We ran HSE06 on Ge on Si's site next to interstitial Na in alpha-quartz SiO2 (P3221) (net spin 1 μB at charge 0 and 0 μB at charge -1, in a metastable form at charge 0) (remark: it has rearranged away from the named sites; one charge is never the lowest (negative U)) and found that its transition level ε(0/-1) measured from the VBM is 4.01 eV and its transition level ε(0/-1) measured down from the CBM is 3.82 eV.
We ran ωB97M-V//ωB97X-D3(BJ) on the gas-phase dissociation NbCl5(PMe3)⁺ → NbCl5⁺ + PMe3 (remark: not checked against measurements) and found that its E_diss at 0 K is 2.76 eV.
When antipolar orthorhombic (Pbca) HfO2 with Ba on 6.25% of the cation sites and Nb on 12.5% of the cation sites (stress-free, one quasi-random Hf26Nb4Ba2O64 cell) is calculated with r2SCAN+rVV10 (remark: not checked against measurements), the energy difference from the polar Pca2_1 phase, E − E(Pca2_1) is -21.1 meV per formula unit.
We ran RPBE on cubic Ni (Fm-3m, No. 225) ((001)[110] shear loading, all other σ_ij = 0) (remark: past the first instability in PBEsol) and found that its Cauchy shear stress τ under 17.5% shear deformation is 14.8 GPa, its Cauchy shear stress τ under 21% shear deformation is 15.6 GPa, its Cauchy shear stress τ under 22.9% shear deformation is 15.7 GPa, its Cauchy shear stress τ under 24.5% shear deformation is 15.6 GPa, its Cauchy shear stress τ under 26.2% shear deformation is 15.3 GPa and its Cauchy shear stress τ under 28% shear deformation is 14.9 GPa.
When a bilayer of H-MoSTe (S-Mo-Te from the bottom) on H-MoSTe (Te-Mo-S from the bottom) in AbA AcA stacking (stacking listed bottom to top, anions in uppercase) is calculated with LDA (remark: not checked against measurements; rough, as the gap is nearly or fully closed), the ΔE relative to AbA BaB stacking is 68.72 meV per unit cell and the spacing of the atomic planes bounding the van der Waals gap is 3.532 Å.
When an O atom (neighbours Ga at 1.85 Å (which has 4 O), In at 2.14 Å (5 O), In at 2.18 Å (5 O); 2.61 Å from the defect) at an O vacancy (charge 0; the missing O was bonded to 3 In and 1 Ga; nearest metals In at 1.5 Å, In at 2.4 Å, Ga at 2.5 Å, In at 2.6 Å and In at 2.8 Å) in amorphous In-Ga oxide (In:Ga = 3:1) (1 eV broadening, energy scale calibrated to ZnO's measured peak) is calculated with r2SCAN with a full core hole (remark: such values missed their lab check; a learned potential made the glass; it may ionize in a larger cell; includes a lasting rearrangement of the glass), the X-ray absorption onset E_onset at the O K edge (0.25 Mb criterion) is 531.55 eV, the centre of gravity of the oxygen K-edge X-ray absorption spectrum over 528–548 eV is 538.33 eV, the location of the 1st of 3 maxima in the O K-edge absorption cross-section is 533.0 eV, the hν at the 2nd of 3 O K-edge absorption maxima is 536.5 eV and the energy position of peak 3 of 3 in the O K-edge absorption spectrum is 547.2 eV.
When the decomposition of SiCl3I* into SiCl3* and I* over the Mo/Si-terminated (110) facet of MoSi2 in its tetragonal phase is calculated with rev-vdW-DF2 (remark: not checked against measurements), the ΔE of reaction with adsorbates at infinite separation is -0.46 eV.
We ran r2SCAN+rVV10 on the band of the Hf-N stretch of N bonded to two C, Ge and Hf (mixed with the skeletal bend at N bonded to two C, Ge and Hf; skeletal bend at Ge bonded to three Ge and N; one mode per cell) at the reacting site after the step Hf(NMe2)4 → Hf(NMe2)3* + NMe2* on p(2×2) buckled-dimer reconstruction of clean Ge(100) (1.3 nm² supercell) (remark: the product may have lower forms) and found that its average length of the stretching bonds is 2.226 Å, its bond-projected interatomic force constant in Cartesian coordinates is 7.8 eV/Å² and its share of the assigned vibration in the band is 35 %.
We ran HSE06 on r2SCAN geometries on a Ga atom (bonded to 5 O at 1.87 to 2.03 Å) (the higher in coupling of 2 such) in Ga2O3 (amorphous) (defect-free, melt-quenched sample 7) (remark: such values missed their lab check; a learned potential made the glass) and found that its ⁷¹Ga quadrupole coupling C_Q (eQV_zz/h) is 20.2 MHz.
We ran HSE06-D3(BJ)//r2SCAN+rVV10 on the reaction La(SCH3)2* + Cl* → La vacancy + LaCl(SCH3)2(g) at a top La atom (originally bonded to 8 Cl) on LaCl3(10-10) facet (surface unit cell of 1.96 nm²) (remark: not checked against measurements) and found that its energy to desorb the etch product is 6.15 eV.
When a C-for-O substitution (C(O)) in A-La2O3 (spin-polarized, total moment 0 μB at charge state +6 and 1 μB at charge state +5, not the lowest-energy structure but a metastable one at charge state +6) is calculated with HSE06 (remark: one charge is never the lowest (negative U); an unsure charge correction; such values missed their lab check), the lattice relaxation energy in charge state +6, starting from the relaxed structure of charge state +5 is 2.22 eV, the dimensionless Huang–Rhys coupling constant S for the defect relaxing in charge state +6 from its charge +5 geometry is 54, the effective vibrational quantum ħΩ at charge +6 along the generalized coordinate Q between charge states +6 and +5 is 39 meV, the lattice relaxation energy in charge state +5, starting from the relaxed structure of charge state +6 is 1.52 eV, the dimensionless Huang–Rhys coupling constant S for the defect relaxing in charge state +5 from its charge +6 geometry is 35 and the effective vibrational quantum ħΩ at charge +5 along the generalized coordinate Q between charge states +6 and +5 is 40 meV.
We ran HSE06 on r2SCAN geometries on an O atom (bonded to 4 In; 3.94 Å from the defect) at an O vacancy holding one H (charge +1; as H on metal; the missing O was bonded to 4 In; nearest metals In at 2.0 Å, In at 2.4 Å, In at 2.5 Å, In at 2.6 Å and In at 3.4 Å) in In2O3 (amorphous) (remark: such values missed their lab check; a learned potential made the glass) and found that its nuclear quadrupole coupling constant C_Q of ¹⁷O is -1.77 MHz.